DFT results

Calculations on scheelite-type neodymium tantalate with GW (G0W0 from r²SCAN) (remark: 4f levels left out) yield a calculated bandgap energy of 6.96 eV.
With r2SCAN meta-GGA, we obtain for WHf$_{2}$Sc$_{6}$C$_{8}$ (space group Cm, No. 8) a calculated bandgap energy of 0.00 eV.